Calculated properties

gas-phase ion-pair formation e⁻ + ScEt2(NH2) → ScEt2⁺ (rearranged) + NH2⁻ + e⁻ by ωB97M-V//ωB97X-D3(BJ) (remark: not checked against measurements) => thermochemical onset at 0 K 9.04 eV
gas-phase ion-pair formation e⁻ + BMe2(NC4H8) → BMe2⁻ + NC4H8⁺ (rearranged) + e⁻, ligand: pyrrolidino by B2GP-PLYP-D3(BJ)//ωB97X-D3(BJ) (remark: not checked against measurements) => thermochemical onset at 0 K 10.51 eV
gas-phase dissociative ionization e⁻ + tmeda → (CH3)2NCH2CH2 + NMe2⁺ (rearranged) + 2 e⁻, parent molecule: tetramethylethylenediamine by CCSD(T)//ωB97X-D3(BJ) => thermochemical onset at 0 K 9.04 eV
gas-phase dissociative electron attachment e⁻ + V(NtBu)I3 → V(NtBu)I2⁻ + I by B2GP-PLYP-D3(BJ)//ωB97X-D3(BJ) (remark: not checked against measurements; the double hybrid and the other functionals disagree; spin-contaminated) => thermochemical onset at 0 K 1.27 eV
gas-phase dissociative ionization e⁻ + Fe(C6H6)(C4H6) → Fe(C6H6) + 1,3-C4H6⁺ + 2 e⁻, ligand: butadiene by PBE0-D3(BJ)//ωB97X-D3(BJ) (remark: not checked against measurements; the double hybrid and the other functionals disagree) => thermochemical onset at 0 K 10.80 eV
gas-phase EI fragmentation ScCl<sub>2</sub>(NiPr<sub>2</sub>) + e⁻ → [NiPr<sub>2</sub>]⁺ (rearrangement ion) + ScCl<sub>2</sub> + 2e⁻ by ωB97M-V//ωB97X-D3(BJ) (remark: not checked against measurements) => thermochemical onset at 0 K 8.54 eV
gas-phase dissociative ionization e⁻ + Cu(acac)(PMe3) → Cu(acac)⁺ + PMe3 + 2 e⁻, acac: acetylacetonato by ωB97M-V//ωB97X-D3(BJ) (remark: not checked against measurements; the double hybrid and the other functionals disagree) => thermochemical onset at 0 K 9.47 eV
gas-phase dissociative electron attachment e⁻ + Mg(OH)(hfac) → Mg(OH) + hfac⁻, hfac: hexafluoroacetylacetonato by ωB97M-V//ωB97X-D3(BJ) (remark: not checked against measurements) => thermochemical onset at 0 K 1.41 eV